First-principles data

* ferroelectric orthorhombic hafnium dioxide, Al on the Hf site neighboring F on the O site, charge -1, spin 1/2, on the O site with 3 Hf at a mean 2.10 Å, about C1 symmetry, nucleus: Hf with 7 O at 2.06 to 2.27 Å, 3.46 Å from the atom with the most spin: r2SCAN on HSE06 geometries (remark: this charge is never the stable one; the electron may be partly the host's own) spin-up minus spin-down electron count in the atom's Voronoi cell 0.060 electrons
* hafnium zirconate (HfZrO$_4$) [Pc, #7], N on the O site neighboring Y on the Zr site, polar orthorhombic phase, Hf and Zr in alternate (001) planes, charge +3, spin 1/2, on the O site with 1 Hf and 2 Zr at a mean 2.11 Å, about C1 symmetry, nucleus: Hf with 6 O at 1.98 to 2.24 Å and 1 N at 2.25 Å, 2.25 Å from the atom with the most spin: r2SCAN on HSE06 geometries spin-up minus spin-down electron count in the atom's Voronoi cell 0.016 electrons
* c-elemental silicon, Bi on a lattice site neighboring Pt on a lattice site, charge 0, spin 1/2, about Cs symmetry, nucleus: Bi with 3 Si at 2.62 to 2.63 Å and 1 Pt at 2.65 Å, part of the defect, 2.65 Å from the atom with the most spin: DD-PBE0 on HSE06 geometries (remark: the ground state is unsure) spin-up minus spin-down electron count in the atom's Voronoi cell 0.128 electrons
* 4H-carborundum, N on the C site neighboring S on the C site, 4H polytype, charge 0, spin 1/2, on the hexagonal site of C and the quasi-cubic site of C, about Cs symmetry, nucleus: Si with 4 C at 1.88 to 1.90 Å, 2.75 Å from the atom with the most spin: HSE06 hybrid DFT (remark: probably depends on the cell's size) spin-up minus spin-down electron count in the atom's Voronoi cell 0.060 electrons, integrated s spin density inside the atomic PAW sphere 0.003 electrons, atomic p spin population ρ$_p$ (PAW sphere) 0.004 electrons, d-projected spin magnetization within the atom's PAW sphere 0.012 electrons